With MACE-MPA-0 (machine-learned potential), we obtain for Rb4CdZnSn2 in C2/m (remark: without LO-TO splitting) a highest zone-center phonon frequency of 184 cm⁻¹.

Calculations on tetragonal Hf5Au3 intermetallic in P4/mmm with MACE-MPA-0 (machine-learned potential) (remark: without LO-TO splitting) yield a highest zone-center phonon frequency of 153 cm⁻¹.

With SevenNet-l3i5 (machine-learned potential), we obtain for cubic LiMn3C (lithium manganese carbide) in Pm-3m (remark: without LO-TO splitting) a highest zone-center phonon frequency of 902 cm⁻¹.

Calculations on In4Al2P3As3 in P3m1 with PET-MAD-S 1.6 (machine-learned potential) (remark: without LO-TO splitting) yield a highest zone-center phonon frequency of 395 cm⁻¹.

With DFT (LDA), we obtain for cubic MnCu3Te4 (manganese copper telluride) in P-43m (remark: without LO-TO splitting) a highest zone-center phonon frequency of 242 cm⁻¹.

With DFT (PBEsol), we obtain for tetragonal Hf2Co intermetallic in I4/mcm (remark: without LO-TO splitting) a highest zone-center phonon frequency of 227 cm⁻¹.

With DFT (PBEsol), we obtain for La3Au2Sn4 in C2/m (remark: without LO-TO splitting) a highest zone-center phonon frequency of 183 cm⁻¹.

Calculations on tetragonal Sc2CrCo9 intermetallic in P4/mmm with PET-OMat-S (machine-learned potential) (remark: without LO-TO splitting) yield a highest zone-center phonon frequency of 297 cm⁻¹.

Calculations on tetragonal CaPb2NAs in P4/mmm with PET-OMat-S (machine-learned potential) (remark: without LO-TO splitting) yield a highest zone-center phonon frequency of 371 cm⁻¹.

Calculations on orthorhombic Y3Ni4Si4 (yttrium nickel silicide) in Immm with MACE-MPA-0 (machine-learned potential) (remark: without LO-TO splitting) yield a highest zone-center phonon frequency of 365 cm⁻¹.

Calculations on C3H6N8O in P21/c (at 4 GPa) with PET-OMat-S+D3(BJ) (machine-learned potential) (remark: without LO-TO splitting) yield a highest zone-center phonon frequency of 3361 cm⁻¹.

Calculations on CdGe2 in R-3m with PET-OMat-S (machine-learned potential) (remark: without LO-TO splitting) yield a highest zone-center phonon frequency of 197 cm⁻¹.

With DFT (PBEsol), we obtain for Ru2CoSi in F-43m (remark: without LO-TO splitting) a highest zone-center phonon frequency of 253 cm⁻¹.

With DFT (PBEsol), we obtain for orthorhombic LaIrRhPt3 intermetallic in Imma (remark: without LO-TO splitting) a highest zone-center phonon frequency of 247 cm⁻¹.

With PET-MAD-S 1.6 (machine-learned potential), we obtain for monoclinic Hf3As4 (hafnium arsenide) in C2/m (remark: without LO-TO splitting) a highest zone-center phonon frequency of 258 cm⁻¹.

Calculations on rhombohedral AuBa2S2Br in R-3m with DFT (PBEsol) (remark: without LO-TO splitting) yield a highest zone-center phonon frequency of 354 cm⁻¹.

Calculations on cubic Co2Sn3Pb intermetallic in Pn-3m with PET-OMat-S (machine-learned potential) (remark: without LO-TO splitting) yield a highest zone-center phonon frequency of 171 cm⁻¹.

With DFT (PBEsol), we obtain for tetragonal Cs3NbO4 (cesium niobium oxide) in I-42m (remark: without LO-TO splitting) a highest zone-center phonon frequency of 798 cm⁻¹.

Calculations on CsKO2 in C2/c with SevenNet-l3i5 (machine-learned potential) (remark: without LO-TO splitting) yield a highest zone-center phonon frequency of 713 cm⁻¹.

Calculations on orthorhombic B3P2As in Pmm2 (pressurized to 16 GPa) with DFT (PBEsol) (remark: without LO-TO splitting) yield a highest zone-center phonon frequency of 874 cm⁻¹.

With PET-OMat-S (machine-learned potential), we obtain for rhombohedral Cr2Co3Sn2 intermetallic in R3m (remark: without LO-TO splitting) a highest zone-center phonon frequency of 259 cm⁻¹.

With DFT (r2SCAN), we obtain for hexagonal UPt2Al3 intermetallic in P6/mmm (remark: not the ground state; doubtful; without LO-TO splitting) a highest zone-center phonon frequency of 462 cm⁻¹.

Calculations on cubic NbCo2Ag intermetallic in Fm-3m with PET-OMat-S (machine-learned potential) (remark: without LO-TO splitting) yield a highest zone-center phonon frequency of 221 cm⁻¹.

Calculations on V6CSb in R-3 with MACE-MPA-0 (machine-learned potential) (remark: without LO-TO splitting) yield a highest zone-center phonon frequency of 490 cm⁻¹.

With DFT (PBEsol), we obtain for MgZn4S3Se2 in R3m (remark: without LO-TO splitting) a highest zone-center phonon frequency of 378 cm⁻¹.

With Stillinger-Weber (force field), we obtain for monoclinic Si in C2/m (+3.6% (010) biaxial strain) (remark: without LO-TO splitting) a highest zone-center phonon frequency of 568 cm⁻¹. As measured, unstrained Si (diamond, Fd-3m) has a highest zone-centre phonon of 520.2 cm⁻¹ (single crystal, 298 K, Raman scattering).

Calculations on orthorhombic AlKSTe in I2_12_12_1 with PET-OMat-S (machine-learned potential) (remark: without LO-TO splitting) yield a highest zone-center phonon frequency of 413 cm⁻¹.

Calculations on trigonal NiAgAl4 intermetallic in P3m1 with PET-OMat-S (machine-learned potential) (remark: without LO-TO splitting) yield a highest zone-center phonon frequency of 340 cm⁻¹.

Calculations on hexagonal ZnPbSSe in P6_3mc with MACE-MPA-0 (machine-learned potential) (remark: without LO-TO splitting) yield a highest zone-center phonon frequency of 275 cm⁻¹.

With PET-MAD-S 1.6+D3(BJ) (machine-learned potential), we obtain for C7H7ClO4 in P-1 (remark: without LO-TO splitting) a highest zone-center phonon frequency of 3606 cm⁻¹.

With PET-OMat-S (machine-learned potential), we obtain for V2TaC2 in C2/c (remark: without LO-TO splitting) a highest zone-center phonon frequency of 737 cm⁻¹.

With SevenNet-l3i5 (machine-learned potential), we obtain for hexagonal UAgSi (uranium silver silicide) in P6_3/mmc (remark: without LO-TO splitting) a highest zone-center phonon frequency of 278 cm⁻¹.